DFT results

With r2SCAN molecular dynamics, we obtain for the recoil ejection of SiF3 from the surface of HF-modified H-Si(111) (originally one H on each top Si, 5.2 HF/nm² added) (recoil group: whole SiF3, direction: outward normal, surface attachment: 1 Si-Si bond, depth of group's Si below highest atom: 1.13 Å, cell: 1.15 nm², temperature: 0 K) (remark: not checked against measurements) an outward kinetic energy left to the SiF3(SiH2) once it has escaped (estimated after a recoil of 6.271 eV) of 0.18 eV.